Crystal	Case	Method	Remark	Result
monolayer CuBiP₂Se₆ with a CuInP₂S₆-type structure	upward-pointing dipole, relaxed from a polar starting structure	HSE06 on r2SCAN+rVV10 geometries	not checked against measurements; another form is lower than the polar one	valence band maximum at 0.50 of the way from Γ to M relative to the upper vacuum level -6.028 eV; Γ-valley conduction band edge E_c relative to the vacuum level on the upper side -3.787 eV
PtS₂(1L)/Al₂Te₃(1L) stack (polar Al₂Te₃, α-In₂Se₃ prototype)	cells: 2×2 on √3×√3, twist: 30°, polar layer: strained to match, dipole toward PtS₂, fourfold side at the interface	r2SCAN+rVV10	not checked against measurements; rough, as the gap is nearly or fully closed	valence band maximum relative to the vacuum above (at 0.40 of the way from Γ to K in the supercell's folded zone) -4.657 eV; fraction of the VBM probability density in layer 1 from the bottom 100 %; fraction of the VBM probability density in layer 2 from the bottom 0.00 %; conduction band minimum relative to the vacuum above (at 0.92 of the way from Γ to M in the supercell's folded zone) -4.640 eV; CBM weight on layer 1 from the bottom 2 %; CBM weight on layer 2 from the bottom 98 %